[r2SCAN] amorphous 2:3:1 indium-gallium-zinc oxide, O atom (bonded to 2 In and 2 Ga; 2.64 Å from the defect) at an O vacancy (charge +2; the missing O was bonded to 4 In; nearest metals In at 2.0 Å, In at 2.3 Å, In at 2.3 Å, In at 2.4 Å and Ga at 3.8 Å) (remark: not checked against measurements; a learned potential made the glass; includes a lasting rearrangement of the glass; without the cell's charged background, about 0.2 eV higher per unit of positive charge; with the core hole its sign may differ): O 1s XPS binding energy shift (initial-state approximation) referenced to the mean of all O sites in the defect-free film = 0.15 eV, initial-state chemical shift of the O 1s XPS binding energy from the same atom's defect-free value = 0.20 eV
[r2SCAN] amorphous In-Zn-O with In:Zn = 2:1, O atom (bonded to 3 In; 3.09 Å from the defect) at interstitial H (charge -1; as H on metal; nearest metals In at 1.8 Å, In at 1.9 Å, Zn at 2.6 Å, In at 3.2 Å and Zn at 3.5 Å) (remark: not checked against measurements; a learned potential made the glass; usually not the lowest form at this charge; without the cell's charged background, about 0.2 eV higher per unit of positive charge; with the core hole its sign may differ): O 1s XPS binding energy shift (initial-state approximation) referenced to the mean of all O sites in the defect-free film = -0.63 eV, initial-state chemical shift of the O 1s XPS binding energy from the same atom's defect-free value = -0.07 eV
[r2SCAN] amorphous In-Zn-O with In:Zn = 5:1, O atom (bonded to 3 In and 1 Zn; 3.39 Å from the defect) at an O vacancy (charge +2; the missing O was bonded to 3 In; nearest metals In at 2.5 Å, In at 2.6 Å, In at 2.6 Å, In at 3.4 Å and In at 3.4 Å) (remark: not checked against measurements; a learned potential made the glass; without the cell's charged background, about 0.2 eV higher per unit of positive charge; with the core hole its sign may differ): O 1s XPS binding energy shift (initial-state approximation) referenced to the mean of all O sites in the defect-free film = 0.59 eV, initial-state chemical shift of the O 1s XPS binding energy from the same atom's defect-free value = 0.20 eV
[r2SCAN] amorphous Ga-Zn-O with Ga:Zn = 1:5, O atom (bonded to 1 Ga and 2 Zn; 3.04 Å from the defect) at an O vacancy holding one H (charge -1; as H on metal; the missing O was bonded to 4 Zn; nearest metals Zn at 1.9 Å, Zn at 2.0 Å, Zn at 2.1 Å, Zn at 2.2 Å and Zn at 3.4 Å) (remark: not checked against measurements; a learned potential made the glass; it may ionize in a larger cell; metals trap two of the electrons, and in HSE06 such forms are almost never as stable as charge +1; without the cell's charged background, about 0.2 eV higher per unit of positive charge; with the core hole its sign may differ): O 1s XPS binding energy shift (initial-state approximation) referenced to the mean of all O sites in the defect-free film = -0.29 eV, initial-state chemical shift of the O 1s XPS binding energy from the same atom's defect-free value = -0.07 eV
[r2SCAN] amorphous In-Ga-Zn oxide (In:Ga:Zn = 2:1:3), O atom (of a hydroxyl; neighbours Zn at 1.99 Å (which has 4 O), Zn at 2.02 Å (4 O), Zn at 2.02 Å (3 O); H at 1.001 Å; 1.0 Å from the defect) at interstitial H (charge -1; as a hydroxyl; nearest metals Zn at 2.1 Å, Zn at 2.3 Å, Zn at 2.4 Å, In at 2.5 Å and In at 2.7 Å) (remark: not checked against measurements; a learned potential made the glass; the structure isn't a minimum in HSE06; metals trap two of the electrons, and in HSE06 such forms are almost never as stable as charge +1; includes a lasting rearrangement of the glass; without the cell's charged background, about 0.2 eV higher per unit of positive charge; with the core hole its sign may differ): O 1s XPS binding energy shift (initial-state approximation) referenced to the mean of all O sites in the defect-free film = 0.48 eV, initial-state chemical shift of the O 1s XPS binding energy from the same atom's defect-free value = 0.99 eV
[r2SCAN] amorphous In-Ga-Zn oxide (In:Ga:Zn = 1:3:6), O atom (bonded to 1 Ga and 2 Zn; 3.30 Å from the defect) at an O vacancy holding two H (charge 0; as two H on metals; the missing O was bonded to 4 Zn; nearest metals Zn at 1.8 Å, Zn at 2.1 Å, Zn at 2.4 Å, Zn at 2.8 Å and Ga at 3.4 Å) (remark: not checked against measurements; a learned potential made the glass; with the core hole its sign may differ): O 1s XPS binding energy shift (initial-state approximation) referenced to the mean of all O sites in the defect-free film = -0.33 eV, initial-state chemical shift of the O 1s XPS binding energy from the same atom's defect-free value = 0.12 eV
[r2SCAN] am-In2O3, O atom (bonded to 4 In; 3.75 Å from the defect) at an O vacancy (charge 0; the missing O was bonded to 3 In; nearest metals In at 1.8 Å, In at 2.0 Å, In at 2.6 Å, In at 3.5 Å and In at 3.8 Å) (remark: not checked against measurements; a learned potential made the glass; the structure isn't a minimum in HSE06; with the core hole its sign may differ): O 1s XPS binding energy shift (initial-state approximation) referenced to the mean of all O sites in the defect-free film = 0.18 eV, initial-state chemical shift of the O 1s XPS binding energy from the same atom's defect-free value = -0.11 eV
[r2SCAN] amorphous In-Ga-Zn oxide (In:Ga:Zn = 1:2:1), O atom (bonded to 2 Ga and 1 Zn; 3.48 Å from the defect) at an O vacancy holding two H (charge 0; as two H on metals; the missing O was bonded to 2 In, 1 Ga and 1 Zn; nearest metals Zn at 2.1 Å, In at 2.2 Å, Ga at 2.3 Å, In at 2.4 Å and In at 3.3 Å) (remark: not checked against measurements; a learned potential made the glass; with the core hole its sign may differ): O 1s XPS binding energy shift (initial-state approximation) referenced to the mean of all O sites in the defect-free film = -0.36 eV, initial-state chemical shift of the O 1s XPS binding energy from the same atom's defect-free value = -0.20 eV
[r2SCAN] amorphous In-Ga-O with In:Ga = 2:1, O atom (bonded to 3 In and 1 Ga; 3.39 Å from the defect) at an O vacancy holding two H (charge +2; as one H on metal and a hydroxyl; the missing O was bonded to 4 In; nearest metals In at 2.1 Å, In at 2.2 Å, In at 2.5 Å, In at 2.6 Å and Ga at 3.6 Å) (remark: not checked against measurements; a learned potential made the glass; without the cell's charged background, about 0.2 eV higher per unit of positive charge; with the core hole its sign may differ): O 1s XPS binding energy shift (initial-state approximation) referenced to the mean of all O sites in the defect-free film = -0.19 eV, initial-state chemical shift of the O 1s XPS binding energy from the same atom's defect-free value = 0.02 eV
[r2SCAN] amorphous In-Ga-O with In:Ga = 1:1, O atom (bonded to 2 In and 1 Ga; 3.41 Å from the defect) at an O vacancy (charge +2; the missing O was bonded to 1 In and 2 Ga; nearest metals In at 2.4 Å, Ga at 2.9 Å, In at 3.3 Å, Ga at 3.4 Å and Ga at 3.5 Å) (remark: not checked against measurements; a learned potential made the glass; includes a lasting rearrangement of the glass; without the cell's charged background, about 0.2 eV higher per unit of positive charge; with the core hole its sign may differ): O 1s XPS binding energy shift (initial-state approximation) referenced to the mean of all O sites in the defect-free film = -0.22 eV, initial-state chemical shift of the O 1s XPS binding energy from the same atom's defect-free value = -0.23 eV
[r2SCAN] amorphous 10:1:1 indium-gallium-zinc oxide, O atom (bonded to 3 In and 1 Ga; 3.10 Å from the defect) at an O vacancy (charge 0; the missing O was bonded to 2 Ga and 1 Zn; nearest metals Ga at 1.5 Å, Ga at 1.7 Å, Zn at 2.1 Å, Ga at 3.2 Å and In at 3.5 Å) (remark: not checked against measurements; a learned potential made the glass; it may ionize in a larger cell; with the core hole its sign may differ): O 1s XPS binding energy shift (initial-state approximation) referenced to the mean of all O sites in the defect-free film = -0.13 eV, initial-state chemical shift of the O 1s XPS binding energy from the same atom's defect-free value = 0.06 eV
[r2SCAN] amorphous Ga-Zn-O with Ga:Zn = 2:1, O atom (bonded to 1 Ga and 2 Zn; 2.30 Å from the defect) at an O vacancy (charge +2; the missing O was bonded to 2 Ga and 2 Zn; nearest metals Ga at 2.2 Å, Zn at 2.4 Å, Ga at 2.4 Å, Zn at 2.7 Å and Zn at 2.8 Å) (remark: not checked against measurements; a learned potential made the glass; without the cell's charged background, about 0.2 eV higher per unit of positive charge; with the core hole its sign may differ): O 1s XPS binding energy shift (initial-state approximation) referenced to the mean of all O sites in the defect-free film = 0.12 eV, initial-state chemical shift of the O 1s XPS binding energy from the same atom's defect-free value = 0.56 eV
[r2SCAN] amorphous In-Ga-O with In:Ga = 1:5, O atom (bonded to 1 In and 2 Ga; 3.23 Å from the defect) at an O vacancy (charge +2; the missing O was bonded to 1 In and 2 Ga; nearest metals Ga at 2.4 Å, Ga at 2.6 Å, In at 2.6 Å, In at 3.0 Å and Ga at 3.1 Å) (remark: not checked against measurements; a learned potential made the glass; includes a lasting rearrangement of the glass; without the cell's charged background, about 0.2 eV higher per unit of positive charge; with the core hole its sign may differ): O 1s XPS binding energy shift (initial-state approximation) referenced to the mean of all O sites in the defect-free film = -0.14 eV, initial-state chemical shift of the O 1s XPS binding energy from the same atom's defect-free value = 0.21 eV
[r2SCAN] amorphous In-Ga-Zn oxide (In:Ga:Zn = 3:2:1), O atom (bonded to 2 In and 2 Ga; 3.11 Å from the defect) at an O vacancy (charge +2; the missing O was bonded to 1 In, 2 Ga and 1 Zn; nearest metals Zn at 2.4 Å, Ga at 2.5 Å, In at 2.8 Å, Ga at 2.9 Å and Ga at 3.5 Å) (remark: not checked against measurements; a learned potential made the glass; without the cell's charged background, about 0.2 eV higher per unit of positive charge; with the core hole its sign may differ): O 1s XPS binding energy shift (initial-state approximation) referenced to the mean of all O sites in the defect-free film = 0.78 eV, initial-state chemical shift of the O 1s XPS binding energy from the same atom's defect-free value = 0.24 eV
[r2SCAN] amorphous In-Ga-O with In:Ga = 1:2, O atom (bonded to 2 In and 1 Ga; 3.79 Å from the defect) at interstitial H (charge -1; as a hydroxyl; nearest metals In at 2.5 Å, In at 2.5 Å, Ga at 2.5 Å, Ga at 2.6 Å and In at 2.6 Å) (remark: not checked against measurements; a learned potential made the glass; metals trap two of the electrons, and in HSE06 such forms are almost never as stable as charge +1; without the cell's charged background, about 0.2 eV higher per unit of positive charge; with the core hole its sign may differ): O 1s XPS binding energy shift (initial-state approximation) referenced to the mean of all O sites in the defect-free film = -0.53 eV, initial-state chemical shift of the O 1s XPS binding energy from the same atom's defect-free value = -0.19 eV
[r2SCAN] amorphous Ga-Zn-O with Ga:Zn = 1:2, O atom (bonded to 2 Ga and 1 Zn; 3.45 Å from the defect) at an O vacancy (charge +2; the missing O was bonded to 1 Ga and 3 Zn; nearest metals Zn at 2.3 Å, Zn at 2.4 Å, Zn at 2.7 Å, Ga at 3.0 Å and Ga at 3.5 Å) (remark: not checked against measurements; a learned potential made the glass; without the cell's charged background, about 0.2 eV higher per unit of positive charge; with the core hole its sign may differ): O 1s XPS binding energy shift (initial-state approximation) referenced to the mean of all O sites in the defect-free film = 0.58 eV, initial-state chemical shift of the O 1s XPS binding energy from the same atom's defect-free value = 0.05 eV
[r2SCAN] a-InGaZnO4 (low density, 5.24 g/cc), O atom (bonded to 1 In, 1 Ga and 1 Zn; 2.41 Å from the defect) at an O vacancy with one H 3.7 Å away (charge -1; as H on metal; the missing O was bonded to 1 In and 2 Zn; the metals nearest to the vacant site are In at 1.7 Å, Zn at 1.8 Å, Zn at 1.9 Å, Zn at 2.5 Å and Zn at 3.2 Å) (remark: not checked against measurements; a learned potential made the glass; metals trap two of the electrons, and in HSE06 such forms are almost never as stable as charge +1; without the cell's charged background, about 0.2 eV higher per unit of positive charge; with the core hole its sign may differ): O 1s XPS binding energy shift (initial-state approximation) referenced to the mean of all O sites in the defect-free film = -0.28 eV, initial-state chemical shift of the O 1s XPS binding energy from the same atom's defect-free value = -0.12 eV
[r2SCAN] amorphous In-Ga-Zn oxide (In:Ga:Zn = 2:1:2), O atom (bonded to 2 In and 1 Zn; to 2 In, 1 Ga and 1 Zn without the defect; 2.26 Å from the defect) at an O vacancy (charge +2; the missing O was bonded to 3 In; nearest metals In at 2.3 Å, In at 2.4 Å, In at 2.5 Å, Zn at 3.2 Å and In at 3.4 Å) (remark: not checked against measurements; a learned potential made the glass; includes a lasting rearrangement of the glass; without the cell's charged background, about 0.2 eV higher per unit of positive charge; with the core hole its sign may differ): O 1s XPS binding energy shift (initial-state approximation) referenced to the mean of all O sites in the defect-free film = 0.09 eV, initial-state chemical shift of the O 1s XPS binding energy from the same atom's defect-free value = 0.32 eV
[r2SCAN] amorphous In-Zn-O with In:Zn = 1:5, O atom (bonded to 2 In and 2 Zn; 2.91 Å from the defect) at interstitial H (charge +1; as a hydroxyl; nearest metals Zn at 2.2 Å, Zn at 2.4 Å, Zn at 2.6 Å, Zn at 2.7 Å and In at 2.8 Å) (remark: not checked against measurements; a learned potential made the glass; without the cell's charged background, about 0.2 eV higher per unit of positive charge; with the core hole its sign may differ): O 1s XPS binding energy shift (initial-state approximation) referenced to the mean of all O sites in the defect-free film = -0.21 eV, initial-state chemical shift of the O 1s XPS binding energy from the same atom's defect-free value = -0.03 eV
[r2SCAN] amorphous In-Zn-O with In:Zn = 1:1, O atom (bonded to 3 In and 1 Zn; 2.80 Å from the defect) at interstitial H (charge -1; as a hydroxyl; nearest metals Zn at 2.5 Å, Zn at 2.6 Å, Zn at 2.7 Å, In at 2.9 Å and Zn at 3.2 Å) (remark: not checked against measurements; a learned potential made the glass; it may ionize in a larger cell; metals trap two of the electrons, and in HSE06 such forms are almost never as stable as charge +1; without the cell's charged background, about 0.2 eV higher per unit of positive charge; with the core hole its sign may differ): O 1s XPS binding energy shift (initial-state approximation) referenced to the mean of all O sites in the defect-free film = -0.20 eV, initial-state chemical shift of the O 1s XPS binding energy from the same atom's defect-free value = -0.06 eV
[r2SCAN] amorphous In-Ga-O with In:Ga = 3:1, O atom (bonded to 3 In and 1 Ga; 3.11 Å from the defect) at interstitial H (charge -1; as a hydroxyl; nearest metals Ga at 2.3 Å, Ga at 2.4 Å, In at 2.8 Å, In at 3.0 Å and In at 3.1 Å) (remark: not checked against measurements; a learned potential made the glass; it may ionize in a larger cell; metals trap two of the electrons, and in HSE06 such forms are almost never as stable as charge +1; without the cell's charged background, about 0.2 eV higher per unit of positive charge; with the core hole its sign may differ): O 1s XPS binding energy shift (initial-state approximation) referenced to the mean of all O sites in the defect-free film = -0.13 eV, initial-state chemical shift of the O 1s XPS binding energy from the same atom's defect-free value = 0.01 eV
[r2SCAN] amorphous Ga-Zn-O with Ga:Zn = 1:1, O atom (neighbours Ga at 1.83 Å (which has 4 O), Ga at 1.84 Å (4 O), Zn at 2.08 Å (4 O); 2.72 Å from the defect) at interstitial H (charge -1; as H on metal; nearest metals Zn at 1.7 Å, Zn at 1.8 Å, Ga at 3.0 Å, Ga at 3.1 Å and Ga at 3.1 Å) (remark: not checked against measurements; a learned potential made the glass; usually not the lowest form at this charge; without the cell's charged background, about 0.2 eV higher per unit of positive charge; with the core hole its sign may differ): O 1s XPS binding energy shift (initial-state approximation) referenced to the mean of all O sites in the defect-free film = -0.60 eV, initial-state chemical shift of the O 1s XPS binding energy from the same atom's defect-free value = -0.62 eV
[r2SCAN] amorphous 1:4:1 indium-gallium-zinc oxide, O atom (bonded to 3 Ga; 2.98 Å from the defect) at an O vacancy (charge 0; the missing O was bonded to 1 In and 3 Ga; nearest metals Ga at 1.5 Å, Ga at 2.0 Å, Ga at 2.4 Å, In at 2.5 Å and Ga at 3.2 Å) (remark: not checked against measurements; a learned potential made the glass; with the core hole its sign may differ): O 1s XPS binding energy shift (initial-state approximation) referenced to the mean of all O sites in the defect-free film = -0.22 eV, initial-state chemical shift of the O 1s XPS binding energy from the same atom's defect-free value = 0.15 eV
[r2SCAN] amorphous Ga-Zn oxide (Ga:Zn = 5:1), O atom (bonded to 3 Ga; 2.79 Å from the defect) at interstitial H (charge -1; as a hydroxyl; nearest metals Zn at 2.2 Å, Ga at 2.6 Å, Ga at 2.7 Å, Ga at 2.8 Å and Ga at 2.9 Å) (remark: not checked against measurements; a learned potential made the glass; metals trap two of the electrons; includes a lasting rearrangement of the glass; without the cell's charged background, about 0.2 eV higher per unit of positive charge; with the core hole its sign may differ): O 1s XPS binding energy shift (initial-state approximation) referenced to the mean of all O sites in the defect-free film = -0.50 eV, initial-state chemical shift of the O 1s XPS binding energy from the same atom's defect-free value = -0.16 eV